We ran EAM (force field) on niobium (space group Fddd) ((010)-plane biaxial strain: +1.5%, cell clamped out of plane) and found that its lowest optical phonon at the zone centre (negative if imaginary) is 99.04 cm⁻¹.

We ran r2SCAN on Cd5S2Se3 (space group R3m) (+1% biaxial strain in the (0001) plane) and found that its volume is 27.7 Å³ per atom.

We ran AM05 on CuZnGe (space group F-43m) and found that its elastic constant C44 is 39.72 GPa, its Poisson's ratio (Hill average) is 0.362, its longitudinal speed of sound in a polycrystal is 4.350 km/s, its transverse speed of sound in a polycrystal is 2.025 km/s and its elastic Debye temperature is 272.6 K.

When Zn4SSe2Te (space group Pmm2) (shear strain of +1.2% between the [100] and [010] directions) is calculated with HSE06 (remark: without LO-TO splitting), the top optical phonon is 288 cm⁻¹.

We ran HSE06 on Zr4CoPd intermetallic (space group P4/mmm) and found that its net moment is 0.28 μB per atom.

When Ta2AlW6Ti3 (space group Imm2) is calculated with HSE06, the density of states within about 0.4 eV of the Fermi level is 0.689 states/eV per atom and the energy of mixing from TaW2Ti and AlW2Ti in the Imm2 structure is 28.61 meV/atom.

We ran PET-OMat-S (machine-learned potential) on Sc3RhAl3Sn2 intermetallic (space group P-62m) and found that its elastic constant C44 is 67.41 GPa, its Poisson's ratio (Hill average) is 0.255, its longitudinal speed of sound in a polycrystal is 5.395 km/s, its transverse speed of sound in a polycrystal is 3.095 km/s and its elastic Debye temperature is 378.3 K.

We ran ωB97X on KLa2F7 (space group Cmmm) and found that its calculated smallest direct gap is 12.55 eV.

We ran SevenNet-0 (machine-learned potential) on Ni8AgAu (space group P2/m) and found that its shear modulus (Hill average) is 47.24 GPa, its Young's modulus (Hill average) is 128.2 GPa, its highest zone-centre vibration of the computed cell is 305.2 cm⁻¹, its energy of mixing from Ni4Ag and Ni4Au in the R-3m structure is -10.46 meV/atom, its Poisson's ratio (Hill average) is 0.357 and its longitudinal speed of sound in a polycrystal is 4.533 km/s.

We ran LDA on the silver zinc vanadium oxide AgZnVO4 (space group I-4) ((100)-plane biaxial strain: +1.6%, cell clamped out of plane) and found that its energy relative to the unstrained cell is 3.613 meV/atom and its mean in-plane stress, positive in tension is 2.447 GPa.

We ran r²SCAN-L on the calcium germanide CaGe (space group Cmcm) and found that its density of states within about 0.2 eV of the Fermi level is 0.404 states/eV per atom.

We ran r²SCAN0 on BePb3STe3 (space group R3m) and found that its calculated band gap is 1.86 eV.

When Sc3CoPt2 intermetallic (space group P4/mmm) is calculated with BEEF-vdW, the density of states within about 0.4 eV of the Fermi level is 0.599 states/eV per atom, the spin polarisation near the Fermi level is 4.72 % and the largest spin moment on one atom is 1.054 μB.

We ran LDA on the barium calcium iron oxide Ba3CaFe2O9 (space group P-3m1) and found that its net moment is 0.00 μB per atom.

We ran r2SCAN on Ta2MoSi (space group Ama2) and found that its density is 12.73 g/cm³, its mean distance to the nearest neighbour is 2.579 Å, its lattice constant a is 5.047 Å, its lattice constant b is 7.095 Å, its lattice constant c is 7.080 Å and its mean distance from the Ta site to its 14 nearest neighbours is 2.918 Å.

We ran r2SCAN on the rubidium lead iridium hydride RbPbIrH6 (space group P3m1) and found that its volume is 14.4 Å³ per atom.